wurtzite zinc telluride (input structure: wurtzite (B4)) was studied in PET-OMAD-S (machine-learned potential), where its E − E(P63mc, form 1) equals 2.17 meV atom⁻¹. Within MS2, hexagonal zinc selenide (P6_3/mmc) (remark: doubtful: it includes the strain energy of another functional's geometry) is found to have an E − E(P63mc, form 1) of 302.3 meV atom⁻¹.